Simulation summary

BaPbLa2Ga2O8 (space group P21)
functional: r2SCAN meta-GGA
mean sound velocity (Debye average): 2.88 km s⁻¹
max. P-wave velocity VP over all directions: 5.21 km s⁻¹
speed of the slowest acoustic mode in its slowest direction: 2.18 km s⁻¹
polycrystalline acoustic impedance: 32.8 MRayl
κ_min (Cahill, 300 K): 0.82 W m⁻¹ K⁻¹

Ba₂Si₃O₆(TeO₃)₂ (space group P2₁3)
functional: r2SCAN meta-GGA
mean sound velocity (Debye average): 3.45 km s⁻¹
max. P-wave velocity VP over all directions: 5.48 km s⁻¹
speed of the slowest acoustic mode in its slowest direction: 2.97 km s⁻¹
polycrystalline acoustic impedance: 26.2 MRayl
κ_min (Cahill, 300 K): 0.96 W m⁻¹ K⁻¹